DFT results

- Heusler HoPd2Pb: DFT (r2SCAN) volume 19.7 Å³ per atom
- CdZnSeS (P3m1): DFT (r2SCAN) volume 24.0 Å³ per atom
- CsNaLiGaAs<sub>2</sub> (Pbcm): DFT (r2SCAN) volume 25.3 Å³ per atom
- SrCaHf<sub>2</sub>O<sub>6</sub> (P2<sub>1</sub>/m): r²SCAN+rVV10 volume 13.1 Å³ per atom
- Mg<sub>3</sub>S<sub>8</sub> (R-3): r²SCAN+rVV10 volume 20.0 Å³ per atom
- Fe<sub>3</sub>Sn<sub>7</sub> (Im-3m): DFT (r2SCAN) volume 21.1 Å³ per atom
- WMoAs4Te4 (Pmma): optB86b-vdW volume 26.0 Å³ per atom
- Ti<sub>20</sub>SnGeS<sub>36</sub> (P3m1): DFT (r2SCAN) volume 19.8 Å³ per atom
- LiGa<sub>4</sub>Al<sub>12</sub>As<sub>16</sub> (I-43m): DFT (r2SCAN) volume 22.4 Å³ per atom
- Hf<sub>4</sub>Te<sub>9</sub> (P-3m1): r²SCAN+rVV10 volume 31.1 Å³ per atom
- La<sub>3</sub>GaN (Pm-3m): DFT (r2SCAN) volume 26.1 Å³ per atom
- Ca<sub>7</sub>SnGe<sub>12</sub>O<sub>32</sub> (Cm): hybrid DFT (HSE06) volume 11.9 Å³ per atom
- Li<sub>2</sub>PtSi (F-43m): DFT (r2SCAN) volume 12.6 Å³ per atom
- AgCuGeS<sub>3</sub> (Cc): r²SCAN+rVV10 volume 19.8 Å³ per atom
- Ca3GeSe2S2 (P31): r²SCAN+rVV10 volume 24.2 Å³ per atom
- Na<sub>2</sub>Ta<sub>8</sub>C<sub>9</sub> (R-3m): DFT (r2SCAN) volume 12.5 Å³ per atom